{"compound": "W2GeSi3", "space_group": "I41md", "method": "DFT-r2SCAN", "remark": "doubtful", "density of states within about 0.4 eV of the Fermi level [states/eV per atom]": 0.121}
{"compound": "MoHfCN", "space_group": "P3m1", "method": "PET-OMat-S (machine-learned potential)", "remark": "without LO-TO splitting", "highest zone-center phonon frequency [cm-1]": 728}
{"compound": "La2CdSiO6", "space_group": "P4/mmm", "method": "DFT-PBEsol", "density [g/cm³]": 6.826, "mean distance to the nearest neighbour [Å]": 2.048, "lattice constant a [Å]": 4.020, "lattice constant c [Å]": 7.743, "mean distance from the Cd site to its 4 nearest neighbours [Å]": 2.010}
{"compound": "LiCdCoF6", "space_group": "P-31c", "system": "spins ferromagnetic", "method": "DFT-PBEsol", "formation energy [eV/atom]": -2.25}